Calculated properties

| formula | case | functional | remark | result |
|---|---|---|---|---|
| short-circuited Ru(0001)/Hf0.5Zr0.5O2(111)/Ru(0001) capacitor with a polar Pca2_1 film | 6 cation planes thick, ordered alloy, hcp Ru strained to fit the film, abrupt single-domain model, polarization counted from cubic fluorite, with Ta in place of the metal of the electrode's first plane at its top interface, polarized toward the top interface, planes counted from the interface that the polarization points away from | r2SCAN+rVV10 | not checked against measurements; the film became distorted at an interface | cation–anion polar displacement along the film normal in cation plane 1 0.12 Å; cation–anion polar displacement along the film normal in cation plane 2 0.15 Å; cation–anion polar displacement along the film normal in cation plane 3 0.14 Å; cation–anion polar displacement along the film normal in cation plane 4 0.14 Å; cation–anion polar displacement along the film normal in cation plane 5 0.14 Å; cation–anion polar displacement along the film normal in cation plane 6 0.08 Å |
| cubic diamond (C) | substitutional sulfur impurity, N↑ − N↓ equivalent to 1 μB at q = +1 and 0 μB at q = 0 | DFT-r2SCAN | other motions may carry the capture; the carrier changes its orbital on the way; such barriers missed their lab check, and real ones can be far lower | non-radiative electron-capture barrier by Marcus theory, starting from charge state +1 0.21 eV |
| MoCl5 on fluorinated β-phase Ga2O3(010) with terminal and bridging F densities of 2.9 and 8.7 nm⁻² | non-dissociative adsorption, θ = 0.73 nm⁻² | HSE06-D3//r2SCAN+rVV10 | not checked against measurements; the surface is metastable, as it has a lower form; at best metastable, as a reacted form is lower in r2SCAN+rVV10 | adsorbate binding energy Eb (more negative = stronger binding) -1.87 eV |
| α-cristobalite SiO2(101) surface with 4.9 single silanol groups per nm² | band of the O-H stretch of weakly hydrogen-bonded OH bonded to Si (the higher in wavenumber of 2 such; one mode per cell) at the reacting site before the step O-HfI3* + NH3 → O-HfI2(NH2)* + HI (earlier: HfI4 binds at O-H and loses I as HI), A_cell = 1.6 nm² | DFT-PBEsol | such values missed their lab check in r2SCAN+rVV10 | harmonic frequency 3620 cm⁻¹ |